Simulation summary

According to DFT-LDA, CoNi2B3 (C2/m) has a N(E) within ~0.4 eV of E<sub>F</sub> of 0.370 states/eV per atom. According to MACE-MPA-0+D3(BJ) (machine-learned potential), BiPTe2 (P3m1) (on the lattice of BiAsTe2) has a Voigt–Reuss–Hill shear modulus of 14.72 GPa, a polycrystalline Young's modulus (Hill) of 38.86 GPa, a C11 of 62.11 GPa, a C12 of 25.43 GPa, a C13 of 28.39 GPa and a C33 of 40.88 GPa. According to SevenNet-l3i5 (machine-learned potential), monoclinic Sc<sub>4</sub>PO<sub>4</sub>Cl (C2/m, No. 12) has a ΔH<sub>f</sub> of -2.86 eV per atom. At the revPBE level, monoclinic Y<sub>2</sub>GeSiO<sub>7</sub> (Cm, No. 8) (remark: doubtful: it includes the strain energy of another functional's geometry) shows a ΔH<sub>f</sub> of -2.79 eV per atom.